| compound | system | functional | remark | result |
|---|---|---|---|---|
| Al$_2$O$_3$/Si(001) interface with a nearby oxygen vacancy | 1.0 Å into the amorphous Al2O3 from interface 2, the lower (001) face of Si against Al2O3, at a site bonded to 2 Al + 1 Si, Fermi level at the VBM of Si, against O2 molecules | HISS | one site in one model; a lower structure may be missing; not checked against measurements | E^f (q = +2) 5.35 eV |
| zircon-type ZrSiO$_4$ | vacancy–phosphorus complex (VZr–PSi), most stable configuration of each charge state | HSE06 | not checked against measurements | lowest principal value of the elastic dipole tensor for q = -1, E$_F$ = E$_{VBM}$ (positive = expansive) -2.7 eV; middle principal elastic dipole moment at charge -1, Fermi level at VBM (sign convention: positive expands the crystal) 7.7 eV; maximum principal elastic dipole, charge -1, E$_F$ − E$_{VBM}$ = 0 (positive for expansion) 13.7 eV |
| conversion of surface-bound WOF$_4$ and Si(CH$_3$)$_3$ into surface-bound WOF$_3$ and SiF(CH$_3$)$_3$ on W(110) | - | harmonic transition-state theory on r²SCAN+rVV10//rev-vdW-DF2 | the same calculation in rev-vdW-DF2 missed its lab check on barriers; the path may rise further; only an estimate, as no saddle converged; further bonds break past the saddle | log₁₀(k_−1/s⁻¹), reverse step, per site with θ = 1 for each reacting adsorbate, T = 300 °C -0.5 |
| aluminum interstitial in amorphous Hf$_2$Si$_2$O$_5$N$_2$ | mean of per-cell minimum-energy sites | DD-PBE0 on r²SCAN geometries | not checked against measurements; a learned potential made the glass; charge or spin leaves the guest in some cells; a charge between them is left out, as it didn't stay on the guest | E(3+/+) - E$_{VBM}$ 3.18 eV |